Calculated properties

According to r2SCAN+rVV10, a 5-atom Ir cluster on fluorinated α-Al2O3(0001), with 15.3 bridging F per nm² (lowest flat-lying form) (remark: the flat form isn't level) has a minimum intra-cluster Ir-Ir bond length of 2.29 Å, a shortest bond length to surface F of 3.20 Å, a sum of the Bader charges of the cluster atoms of 0.08 e, a net spin magnetisation of the cluster by Hirshfeld partitioning of 7.0 Bohr magnetons and a cluster/support interaction energy with the isolated cluster kept at its adsorbed geometry (positive for attraction) of 0.61 eV.

At the binary-encounter-Bethe (BEB) theory on G0W0 levels//ωB97X-D3(BJ) level, gaseous YCl2I (name: dichloroiodoyttrium) (remark: not checked against measurements) shows a total electron-impact ionization cross section at 12 eV of 0.913 Å², a total electron-impact ionization cross section at 15 eV of 4.03 Å², a total electron-impact ionization cross section at 20 eV of 8.31 Å², a total electron-impact ionization cross section at 30 eV of 13.2 Å², a total electron-impact ionization cross section at 50 eV of 16.4 Å² and a total electron-impact ionization cross section at 70 eV of 16.6 Å².

At the ωB97M-V//r2SCAN+rVV10 level, H2O2 on C-type (bixbyite) Y2O3(111) after fluorination to 3.1 bridging F per square nanometre (coverage 0.52 per nm², reacted: split into O2H (on Y) and H (on O), 1 O-H bond opened) (remark: not checked against measurements; other products may be lower) shows a reactive adsorption energy relative to the gas-phase molecule (negative = exothermic) of -2.29 eV.

At the rev-vdW-DF2 level, SiH4 adsorbed on Si-terminated TaSi2(10-12) precovered with 6.5 I per nm² (1.53 nm² cell) (remark: the search may have missed a lower arrangement of the layer; a rough estimate, and no saddle; the path's top lies elsewhere) shows a penetration barrier through the adlayer, relative to the gas-phase molecule of 1.34 eV.

According to rev-vdW-DF2, dissociation of adsorbed MoOCl3 into MoOCl2* and Cl* on Si-terminated Mo5Si3(110) (remark: this method puts whole depositions too far uphill; a bond is so stretched that an adsorbate may be little more than its pieces) has a reaction energy for separately adsorbed reactants and products of -0.74 eV.

At the HSE06 level, B interstitial near the amorphous Al2O3/amorphous InGa3Zn2O8 interface (1.4 Å into the amorphous InGa3Zn2O8 from interface 2, bonded to 4 O at charge +3, bonded to 1 Ga + 2 O at charge +1, Fermi level at the VBM of amorphous InGa3Zn2O8, against α-rhombohedral B) (remark: one site in one model; includes a wider rearrangement of the stack; not converged with the cell's size; an unsure charge correction; its depth differs with its charge; not checked against measurements) shows a ΔE_f, charge state +3 of -10.61 eV.

At the r2SCAN ΔSCF on r2SCAN+rVV10 geometries level, a surface Hf atom (bonded to 6 O; 0.9 Å below the adsorbate-free surface's top heavy atom) beside reacted SiF4 (split into F3Si (on Hf and O) and F (on Hf)) on clean (001) face of HfO2 in the monoclinic phase (coverage 0.95 per nm²) (remark: its lab check passed, but had no case like this; the surface is metastable, as it has a lower form; other products may be lower; less sure for a transition metal in a compound) shows a hafnium 4f7/2 core-electron binding energy shift (ΔCEBE) from the same level in the substrate of 0.01 eV, an initial-state component of the Hf 4f7/2 binding energy shift with respect to the substrate line of -0.17 eV and a final-state contribution to the Hf 4f7/2 core-level shift relative to the substrate peak of 0.18 eV.

At the r2SCAN level, Al on As's site in zinc-blende AlAs [F-43m] (net spin 0 μB at charge +4 and 1 μB at charge +3) (remark: one charge is never the lowest (negative U); one charge would lose its carrier to a band; such energies were too low in their lab check) shows an E_em for electron capture at q = +4 (vertical, if radiative) of 1.43 eV and a vertical photoionization energy for hole emission from charge state +4 of 0.37 eV.

According to HSE06, platinum at the titanium position in tetragonal SrTiO3 [I4/mcm, No. 140] (charge +1, spin 1/2, about C1 symmetry, nucleus: O with 2 Ti at 1.88 to 2.04 Å and 2 Sr at 2.66 to 2.68 Å, 4.24 Å from the atom with the most spin) (remark: some of the distortion may be the host's own) has a smallest-magnitude principal value of the ¹⁷O hyperfine tensor of 0.85 MHz, a ¹⁷O HFC principal value A_ii (second largest in magnitude) of 0.92 MHz, a largest-magnitude principal value of the ¹⁷O hyperfine tensor of -8.02 MHz and a core spin-polarisation contribution to A_iso(¹⁷O) of 2.51 MHz.

According to r2SCAN, an H atom (neighbours Zn at 1.76 Å (which has 3 O), In at 1.84 Å (4 O); nearest O at 2.79 and 2.80 Å) at an O vacancy holding one H (charge +1; as H on metal; the missing O was bonded to 2 In and 2 Zn; nearest metals Zn at 1.8 Å, In at 2.0 Å, In at 2.5 Å, Zn at 2.7 Å and In at 3.5 Å) in amorphous In-Ga-Zn oxide (In:Ga:Zn = 2:1:3) (remark: such values missed their lab check, which had only other elements; a learned potential made the glass) has a ²H QCC (C_Q) of 0.074 MHz and an electric field gradient asymmetry parameter of 0.01.

At the HSE06-D3(BJ)//r2SCAN+rVV10 level, the etch step (*Si)(*SiH)2Si(OCH3) + H2O(g) → (*Si)(*SiH)Si(OCH3)(OH) + *SiH2 (H2O breaking the Si-Si chain bond) on Si(110), with one H on each top Si atom (1.25 nm² cell) (remark: r2SCAN+rVV10 missed its lab check on barriers) shows an activation energy from the adsorbed state of 2.25 eV, a TS energy relative to isolated reactants of 2.05 eV, an activation energy of the reverse reaction of 1.65 eV and an overall reaction barrier, taken as the greatest climb from any state to one after it of 2.25 eV.

According to r2SCAN with half a core hole, an O atom (of a hydroxyl; neighbours Ga at 1.91 Å (which has 4 O), Zn at 2.02 Å (4 O); H at 0.984 Å; 0.98 Å from the defect) at interstitial H (charge +1; as a hydroxyl; nearest metals Ga at 2.5 Å, Zn at 2.5 Å, Zn at 2.8 Å, Ga at 3.0 Å and Zn at 3.3 Å) in a-GaZnO (Ga:Zn = 1:2) (1 eV broadening, energy scale calibrated to ZnO's measured peak) (remark: such values missed their lab check; a learned potential made the glass; includes a lasting rearrangement of the glass) has an O K-edge absorption threshold (taken at a cross-section of 0.25 Mb) of 533.97 eV, a centre of gravity of the oxygen K-edge X-ray absorption spectrum over 528–548 eV of 540.17 eV, an energy of the 1st of 2 peaks in the oxygen K-edge X-ray absorption spectrum of 536.2 eV and a hν at the 2nd of 2 O K-edge absorption maxima of 539.7 eV.

According to HSE06-D3//r2SCAN+rVV10, AlMe2(OiPr) adsorbed on fluorinated anatase TiO2(101), with 5.2 terminal F and 5.2 bridging F per nm² (coverage 0.86 per nm², intact) (remark: not checked against measurements; counts from the monomer, though the vapour can be largely dimers) has an adsorption energy (negative if bound) of -1.60 eV.

According to HSE06, antimony at the lanthanum position in A-La2O3 (net spin 0 μB at charge 0 and 1 μB at charge -1) (remark: one charge is never the lowest (negative U); such values missed their lab check) has a structural relaxation energy of the q = 0 state from the atomic positions of the q = -1 state of 2.03 eV, an electron–phonon coupling strength (Huang–Rhys factor) in charge state 0, from the geometry of charge state -1 of 72, an effective phonon energy at charge 0, 0/-1 configuration coordinate of 26 meV and an effective phonon energy at charge -1, 0/-1 configuration coordinate of 18 meV.

According to harmonic transition-state theory on RPBE//rev-vdW-DF2, the reaction CCHCH2CHCCH2CH2CO* + O* → CCHCH2CHCCHCH2CO* + OH* on Pt(111) has a log10 of the forward rate constant in s⁻¹ at 200 °C, per site at unit coverages of -1.4, a log10 of the forward rate constant in s⁻¹ at 300 °C, per site at unit coverages of 1.2, a log10 of the forward rate constant in s⁻¹ at 400 °C, per site at unit coverages of 3.1 and a base-10 logarithm of the per-site reverse rate constant in s⁻¹ at 300 °C and unit coverages of 1.1.

At the ωB97M-V/C-PCM//B3LYP-D4 level, the aqueous cleavage of the Sn-N bond of SnF3-NHSn(OH)3 (a cluster model of the oxidised surface of a nitride of Sn) by HF with H3O⁺ (3 further explicit waters, etchant at 1 mol/L, its parts already together, a path on which the metal first binds the new group) (remark: this method missed its lab check; the metal has fewer neighbors than in many solids, so may react far more easily than its film; the metal may hold too few waters; ωB97M-V's barriers on metals are below measured ones; forms with a further bridge, which can be much lower, were left out) shows an effective activation Gibbs energy at 25 °C (maximum rise above the lowest preceding minimum, reactants included) of 74.0 kJ/mol and a log₁₀(k_TST/s⁻¹) per bond (25 °C, [preassociated etchant] = 1 M) of -0.2.

At the PBEsol level, the band of the antisymmetric Mo-O stretch of O bonded to Cu and Mo (one mode per cell) at the reacting site after the step MoO2Cl2 → MoO2Cl* + Cl* on Cu(111) (clean) (0.9 nm² cell) (remark: such values missed their lab check in r2SCAN+rVV10; the product may have lower forms) shows a vibrational frequency in the harmonic approximation of 836 cm-1.

According to r2SCAN+rVV10//rev-vdW-DF2, the reaction CH3C(C)O* → CH3CC* + O* on Si-terminated MnP-type RhSi(011) (axes b < a < c) precovered with 15.2 Si per nm² (1.58 nm² cell) (remark: the same calculation in rev-vdW-DF2 missed its lab check on clean surfaces' barriers; the surface itself rearranges; the barrier may be too high, as the path starts above the reactants' lowest state) has an E_TS − E_IS, with the adsorbed reactant as initial state of 1.14 eV.

At the r2SCAN+rVV10//rev-vdW-DF2 level, the decomposition of surface-bound HCOOH to surface-bound HCOO and H on Ir(111) with 2.9 coadsorbed PF3 per nm² (1.03 nm² cell) (remark: not checked against measurements) shows a reaction energy for separately adsorbed reactants and products of -0.72 eV.

According to r2SCAN-D4/SMD//B3LYP-D4, the aqueous cleavage of the Ga-O bond of GaF2(H2O)-OGa(OH)2(H2O) (a cluster model of Ga2O3) by HF with H3O⁺ (3 further explicit waters, etchant at 1 mol/L, its parts already together, a path on which the metal first binds the new group) (remark: this method missed its lab check; includes the metal's uptake of water; the metal may hold too few waters; forms with a further bridge, which can be much lower, were left out) has a relative Gibbs energy of the post-reaction complex (25 °C, separated reactants as zero) of -64.8 kJ/mol.

At the rev-vdW-DF2 level, the reaction step RuF5* + Al(N(CH3)2)2* → RuF4* + Al(N(CH3)2)2F* on RuAl(110) with both Al and Ru in the terminating layer (remark: this method puts whole depositions too far uphill) shows a reaction energy for separately adsorbed reactants and products of -2.09 eV.

According to ωB97M-V//ωB97X-D3(BJ), the gas-phase protolysis PtH(CH3)(cod) + H2 → PtH2(cod) + CH4 (cod: 1,5-cyclooctadiene) (remark: this method missed its lab check on transition metals' reaction enthalpies) has a 298 K reaction enthalpy of -59.4 kJ/mol, a free enthalpy of reaction Δ_rG at 100 °C and 1 bar of -65.3 kJ/mol, a free enthalpy of reaction Δ_rG at 200 °C and 1 bar of -66.6 kJ/mol, a free enthalpy of reaction Δ_rG at 300 °C and 1 bar of -67.5 kJ/mol and a free enthalpy of reaction Δ_rG at 400 °C and 1 bar of -68.2 kJ/mol.

According to r2SCAN, an O atom (bonded to 2 In; to 3 In without the defect; 1.49 Å from the defect) at interstitial H (charge -1; as a hydroxyl; nearest metals In at 2.3 Å, In at 2.7 Å, In at 2.7 Å, In at 2.8 Å and In at 3.1 Å) in amorphous In2O3 (remark: not checked against measurements; a learned potential made the glass; it may ionize in a larger cell; metals trap two of the electrons, and in HSE06 such forms are almost never as stable as charge +1; includes a lasting rearrangement of the glass; without the cell's charged background, about 0.2 eV higher per unit of positive charge; with the core hole its sign may differ) has an O 1s binding energy shift in the initial-state approximation, relative to the O mean in the pristine film of -0.81 eV and an initial-state contribution to the O 1s binding energy shift, referenced to the same atom with no defect present of -0.94 eV.

At the ωB97M-V//ωB97X-D3(BJ) level, gaseous BCl2(NC4H8) (name: dichloro(pyrrolidino)borane) shows a N 2p contribution to the orbital from which the electron is removed in vertical ionisation of 58 %, a H 1s contribution to the orbital from which the electron is removed in vertical ionisation of 16 %, a Cl 3p contribution to the orbital from which the electron is removed in vertical ionisation of 13 %, a C 2p contribution to the orbital from which the electron is removed in vertical ionisation of 7 %, a B 2p contribution to the orbital from which the electron is removed in vertical ionisation of 4 % and an rms radius of the hole orbital for vertical ionization of 1.7 Å.

According to r2SCAN, diffusion of zinc along the Σ3 (112)[1-10] symmetrical tilt grain boundary in face-centered cubic rhodium (remark: this method missed its lab check) has an Arrhenius activation energy for diffusion along [1-10], including any point-defect formation term of 2.43 eV and an Arrhenius activation energy for diffusion along [11-1], including any point-defect formation term of 2.44 eV.

At the binary-encounter-Bethe (BEB) theory on G0W0 levels//ωB97X-D3(BJ) level, gaseous Si(SiH3)F2 (name: difluoro(silyl)silicon) (remark: not checked against measurements) shows a Maxwellian-averaged ionization rate coefficient at an electron temperature of 2 eV of 2.2e-16 m³/s, a Maxwellian-averaged ionization rate coefficient at an electron temperature of 3 eV of 1.7e-15 m³/s, a Maxwellian-averaged ionization rate coefficient at an electron temperature of 5 eV of 1.1e-14 m³/s and a Maxwellian-averaged ionization rate coefficient at an electron temperature of 10 eV of 6.2e-14 m³/s.

At the HSE06 level, a bismuth-vacancy complex in Ge-I (at the measured lattice, charge -2, spin 1/2, about Cs symmetry, nucleus: Ge with 4 Ge at 2.46 to 2.52 Å, 2.52 Å from the atom with the most spin, mean of 2 alike) (remark: probably depends on the cell's size; sensitive to the k-mesh; the isotropic part lacks core polarization) shows a ⁷³Ge hyperfine principal value A_1 (ordered by increasing magnitude) of -13.7 MHz, a ⁷³Ge principal hyperfine coupling constant of intermediate magnitude of -14.3 MHz and a germanium-73 hyperfine interaction along the principal axis of strongest coupling of -23.2 MHz.

According to RPBE on r2SCAN geometries, bismuth diffusion by exchange with a vacancy in C1 Nb1 [Fm-3m, No. 225] (on Nb's site, paired with a vacancy of Nb) (remark: not checked against measurements; the ideal crystal is unstable in this method; an upper bound; activation energies built on it missed their lab check) has a 3D migration barrier of 3.62 eV.

According to ωB97M-V/SMD//B3LYP-D4, the wet-etch step in which aqueous HF2⁻ breaks the Ta-O bond of the Ta2O5 cluster model TaO(OH)2-OTaO(OH)2 (2 further explicit waters, etchant at 1 mol/L, a path on which the metal first binds the new group) (remark: this method missed its lab check; the metal has fewer neighbors than in many solids, so may react far more easily than its film; the metal may hold too few waters; ωB97M-V's barriers on metals are below measured ones; forms with a further bridge, which can be much lower, were left out) has an effective activation Gibbs energy at 25 °C (maximum rise above the lowest preceding minimum, reactants included) of 69.9 kJ/mol and a log₁₀(k_TST/s⁻¹) per bond (25 °C, [etchant] = 1 M) of 0.5.

At the PBEsol ΔSCF on r2SCAN+rVV10 geometries level, a C atom (in a molecule with no bond to the surface; bonded to 3 H and Si; one of 2 alike) of intact adsorbed SiMe2(NMe2)2 on Ru(0001) slab with H adatoms in threefold fcc sites at full monolayer coverage (coverage 0.99 per nm²) (remark: not checked against measurements; at best metastable, as a reacted form is lower; the hole is probably overscreened in this small cell; a charge-transfer final state, so the main line may lie higher) shows a vacuum-referenced C 1s binding-energy shift (work function of the adsorbate-free surface added) vs. gas-phase SiMe2(NMe2)2 (C bonded to 3 H and Si) of 0.05 eV.

At the ωB97M-V/C-PCM//B3LYP-D4 level, the aqueous cleavage of the Sc-N bond of Sc(OH)2(H2O)-NHSc(OH)2(H2O) (a cluster model of ScN) by H2O2 (keeping its O-O bond) (3 further explicit waters, etchant at 1 mol/L, a path on which the metal first binds the new group) (remark: this method missed its lab check; the metal has fewer neighbors than in many solids, so may react far more easily than its film; the metal may hold too few waters; ωB97M-V's barriers on metals are below measured ones; forms with a further bridge, which can be much lower, were left out) shows a ΔG‡(25 °C, largest rise from reactants or any earlier minimum, incl. off-path) of 56.5 kJ/mol and a log₁₀(k_TST/s⁻¹) per bond (25 °C, [etchant] = 1 M) of 2.9.

According to transition-state theory with Eckart tunneling on ωB97M-V//ωB97X-D3(BJ), the gas-phase oxidative addition Rh(C2H4)(acac) + HF → RhH(C2H4)(acac)F (acac: acetylacetonate) (remark: this method missed its lab check on rates; may be far slower at low pressure) has a log10 k_HPL at 100 °C (k in cm³/molecule/s) of -15.4, a log10 k_HPL at 200 °C (k in cm³/molecule/s) of -14.9, a log10 k_HPL at 300 °C (k in cm³/molecule/s) of -14.6 and a log10 k_HPL at 400 °C (k in cm³/molecule/s) of -14.3.